Simulation summary

We ran transition-state theory on rev-vdW-DF2//r2SCAN+rVV10 on (cyclopentadienyl)tris(dimethylamido)hafnium adsorbed on a full inhibitor layer of trimethoxy(propyl)silane (bound by Si(nPr)(OMe)3 → SiC5H13O2* + CH2O* + ½ H2; 2.0 per nm²), less one molecule per cell, on bare tungsten(110) (1.48 nm² supercell) (remark: not checked against measurements; the reference layer relaxed to a lower form; with estimated vibrations) and found that its Arrhenius desorption activation energy of the intact molecule at 250 °C is 1.64 eV, its common logarithm of k_des in s⁻¹ for the molecularly adsorbed species leaving intact at 150 °C is 4.5, its common logarithm of k_des in s⁻¹ for the molecularly adsorbed species leaving intact at 250 °C is 8.3 and its common logarithm of k_des in s⁻¹ for the molecularly adsorbed species leaving intact at 350 °C is 10.8.
We ran transition-state theory on rev-vdW-DF2//r2SCAN+rVV10 on bis(ethylcyclopentadienyl)ruthenium adsorbed on a full inhibitor layer of acetic acid (bound by AcOH + OH* → C2H3O2* + H2O; 3.4 per nm²), less one molecule per cell, on non-crystalline SiO2 with 4.1 surface OH groups per square nanometer (1.45 nm² supercell) (remark: not checked against measurements; one patch of a glass that a learned potential made; the slab has a lower form; with estimated vibrations) and found that its Arrhenius desorption activation energy of the intact molecule at 250 °C is 0.58 eV, its common logarithm of k_des in s⁻¹ for the molecularly adsorbed species leaving intact at 150 °C is 11.3 and its common logarithm of k_des in s⁻¹ for the molecularly adsorbed species leaving intact at 250 °C is 12.7.